Calculated properties

Compound  Space group  Case  Theory  Remark  Result
OsSi  Pm-3m, cubic  0.2 at.% excess Si  RPBE + dilute-defect thermodynamics  the same calculation in r2SCAN missed its lab check on diffusion in compounds; uses lower magnetic states in which it wasn't relaxed  effective activation energy at 300 °C of diffusion by the Os antisite-vacancy pair, formation plus migration 8.95 eV
hydroxylated m-ZrO$_2$(-111), bridging OH coverage 4.5 nm⁻²  -  tricarbonyl(trimethylenemethane)ruthenium adsorbed on a full inhibitor layer of aniline (bound by aniline + OH* → C6H6N* + H2O; 2.3 per nm²), 1.33 nm² cell  ωB97M-V//r2SCAN+rVV10  not checked against measurements  molecular adsorption energy (negative if bound) -0.92 eV
isolated Ru⁰–Sn⁰ atom pair  -  lowest electronic state found, relative to the separate atoms  scalar-relativistic r2SCAN  not checked against measurements  interaction energy (0.35 Å apart) 8563.5 eV; interaction energy (0.4 Å apart) 5884.4 eV; interaction energy (0.45 Å apart) 4229.7 eV; interaction energy (0.5 Å apart) 3140.0 eV; interaction energy (0.6 Å apart) 1797.6 eV; interaction energy (0.7 Å apart) 1029.0 eV
aluminum (100) surface, bare before adsorption, with 12.6 × 10¹⁴ Cl atoms/cm² adsorbed  -  1.27 nm² cell  r2SCAN+rVV10  a rebuilt layer, which a real surface needn't reach; this method missed its lab check on level shifts  work function 5.68 eV; change in work function from the unmodified surface 1.26 eV
Al$_{0.67}$Sc$_{0.33}$N (wurtzite), B content 16.7% of cation sites  -  (0001) film at +1% biaxial strain, one quasi-random Al24Sc16B8N48 cell, single domain  r2SCAN+rVV10  not checked against measurements  piezoelectric constant e33 2.66 C/m²; piezoelectric constant e31 -0.53 C/m²; piezoelectric constant e15 -0.24 C/m²; piezoelectric constant e31,f of a clamped film -2.23 C/m²
an isolated pair of neutral Sn and Tl atoms  -  lowest electronic state found, the interaction energy over the bare nuclei's repulsion  scalar-relativistic r2SCAN  not checked against measurements  screening function (0.4 Å apart) 0.0602; screening function (0.45 Å apart) 0.0474; screening function (0.5 Å apart) 0.0382; screening function (0.6 Å apart) 0.0258; screening function (0.7 Å apart) 0.0175; screening function (0.8 Å apart) 0.0120
Zn-substituted SrTiO$_3$ perovskite (1 Zn replacing Ti, 1 O vacancy, 8-f.u. cell)  -  lowest arrangement found, stress-free, space group P1, pseudocubic axes a ≤ b ≤ c  r2SCAN+rVV10  not checked against measurements; its symmetry isn't settled  lattice constant a 3.889 Å; lattice constant b 3.903 Å; lattice constant c 3.910 Å; volume per formula unit 59.35 Å³; mean bond angle at the anions that join octahedra 173.0 degrees
baddeleyite-type HfO$_2$  -  point defect C$_\text{i}$, charge +3, spin 1/2, about C1 symmetry, nucleus: O with 1 C at 1.35 Å and 3 Hf at 2.23 to 2.41 Å, 1.35 Å from the atom with the most spin  PBEsol on HSE06 geometries  this charge is never the stable one  isotropic ¹⁷O hyperfine coupling a -19.1 MHz; axial ¹⁷O hyperfine coupling b (A∥ = a + 2b) -15.8 MHz; quadrupole coupling eQVzz/h of ¹⁷O -7.20 MHz; net spin on the atom (in its Voronoi cell) 0.094 electrons
gas-phase DEA reaction SnF$_2$I + e⁻ → SnF$_2$ + I⁻  -  -  r2SCAN-D4//ωB97X-D3(BJ)  not checked against measurements  thermochemical threshold energy at 0 K -2.26 eV
amorphous mixed oxide of indium, gallium and zinc in the atomic proportions 1:3:2  -  Ga atom (bonded to 4 O; 3.64 Å from the defect) at interstitial H (charge +1; as a hydroxyl; nearest metals Ga at 2.5 Å, Zn at 2.6 Å, Zn at 2.6 Å, Zn at 2.7 Å and Zn at 2.7 Å)  r²SCAN  not checked against measurements; a learned potential made the glass; without the cell's charged background, about 0.2 eV higher per unit of positive charge; with the core hole its sign may differ  initial-state Ga 1s binding-energy shift (relative to its element's mean in the defect-free film) -0.01 eV; initial-state Ga 1s binding-energy shift (relative to the same atom without the defect) 0.03 eV
a-GaF$_3$  -  reaction Ga* + 3 F* + 3 Hacac(g) → Ga vacancy + Ga(acac)3(g) + 3 HF(g) at a top Ga atom (originally bonded to 5 F), 1.39 nm² cell  RPBE//r2SCAN+rVV10  r2SCAN+rVV10 missed its lab check on which materials etch; one site of one small amorphous model  overall reaction energy per atom removed 1.52 eV
gas-phase unimolecular decomposition of the BHCl$_2$ cation to BCl$_2$ + H⁺  -  -  ωB97M-V//ωB97X-D3(BJ)  not checked against measurements  dissociation energy at 0 K 6.66 eV
ZB AlN containing 33.3% neodymium (cation basis)  -  stress-free, one quasi-random Al32Nd16N48 cell  r2SCAN+rVV10  -  volume per cation site 26.09 Å³
amorphous Al2O3 with 7.2 OH per nm²  -  MoOCl4 adsorbed on a full inhibitor layer of aniline (bound by aniline + OH* → C6H6N* + H2O; 4.5 per nm²), less one molecule per cell,, 1.11 nm² cell  transition-state theory on optB88-vdW//r2SCAN+rVV10  not checked against measurements; one patch of a glass that a learned potential made; the slab has a lower form; with estimated vibrations  Arrhenius activation energy of molecular desorption (400 °C) 1.22 eV; log10 of the rate constant of molecular desorption in s⁻¹ (250 °C) 5.7; log10 of the rate constant of molecular desorption in s⁻¹ (400 °C) 8.3; log10 of the rate constant of molecular desorption in s⁻¹ (550 °C) 10.0
amorphous mixed oxide of indium, gallium and zinc in the atomic proportions 3:2:1  -  Ga atom (bonded to 4 O; 3.93 Å from the defect) (the lower in shift of 2 such) at an O vacancy holding one H (charge +1; as H on metal; the missing O was bonded to 3 In and 1 Ga; nearest metals Ga at 2.1 Å, In at 2.2 Å, In at 2.3 Å, In at 2.6 Å and Zn at 3.6 Å)  r²SCAN  not checked against measurements; a learned potential made the glass; without the cell's charged background, about 0.2 eV higher per unit of positive charge; with the core hole its sign may differ  initial-state Ga 1s binding-energy shift (relative to its element's mean in the defect-free film) -0.08 eV; initial-state Ga 1s binding-energy shift (relative to the same atom without the defect) -0.05 eV
unpassivated silicon (100) in the p(2×2) tilted-dimer structure  -  surface Si atom (bonded to 2 Si, and to O of the adsorbate; 0.5 Å below the adsorbate-free surface's top heavy atom) beside reacted N2O (split into N2 (with no bond to the surface) and O (on Si)), coverage 0.85 per nm²  r2SCAN on r2SCAN+rVV10 geometries  other products may be lower  Bader charge of Si (ground state) 0.50 e
the gas-phase dissociative electron attachment e⁻ + FeH2(CO) → FeH2⁻ + CO  -  -  ωB97M-V//ωB97X-D3(BJ)  not checked against measurements; a ground state's spin is unsure  thermochemical threshold energy at 0 K -0.72 eV
IrAl  Pm-3m  free-standing 3.03 nm thick (111) film, 35 atomic layers, both faces Al-terminated  r²SCAN  not checked against measurements  excess energy over the bulk crystal (0 K, surplus atoms referred to Al metal) 0.076 eV/atom; excess energy per nominal surface area (0 K, surplus atoms referred to Al metal) 1.36 J/m²
bare Cu(111)  -  O atom (bonded to C; one of 2 alike) of intact adsorbed CoCp(CO)2, coverage 1.14 per nm²  RPBE ΔSCF on r2SCAN+rVV10 geometries  its lab check passed, but had no case like this  core-level O 1s binding energy (from the Fermi level, calibrated to one measured line) 531.66 eV
GaAs  -  (B$_\text{Ga}$–H$_\text{i}$) defect complex, in its lowest form at each charge  HSE  -  lowest principal value of the elastic dipole (positive if it expands the crystal) (charge -1, Fermi level at the valence band top) -9.1 eV; middle principal value of the elastic dipole (positive if it expands the crystal) (charge -1, Fermi level at the valence band top) -9.1 eV; highest principal value of the elastic dipole (positive if it expands the crystal) (charge -1, Fermi level at the valence band top) 0.5 eV
CHCCH adsorbed on Si-terminated CoSi2(111)  -  -  RPBE//rev-vdW-DF2  the same calculation in rev-vdW-DF2 missed its lab check  formation energy (against CH4(g) and H2(g)) 5.12 eV
hydrogenated amorphous silicon carbide (SiC:H) with 42% H (modelled as Si40C44H60)  -  one CO2 molecule, at one cell's lowest site, centred 2.49 Å from the nearest atom of the undisturbed glass, closest contact O to H 2.32 Å, at rest  r2SCAN+rVV10  the glass is a bond-switching model; for the intact gas, which may also react with the glass  harmonic wavenumber of the guest with the glass held still (7th highest mode) 100 cm-1; harmonic wavenumber of the guest with the glass held still (8th highest mode) 80 cm-1; harmonic wavenumber of the guest with the glass held still (9th highest mode) 60 cm-1
the gas-phase dissociative ionization e⁻ + GeHF → GeH + F⁺ + 2 e⁻  -  -  ωB97M-V//ωB97X-D3(BJ)  not checked against measurements  thermochemical threshold energy at 0 K 22.71 eV
GaN  -  (Ca$_\text{Ga}$–Vac$_\text{N}$) defect complex, net spin 1 μB at charge +1 and 0 μB at charge 0  HISS  from an extrapolated curve; such barriers missed their lab check, and real ones can be far lower  classical capture barrier from the configuration-coordinate curves (hole capture at charge 0) 0.04 eV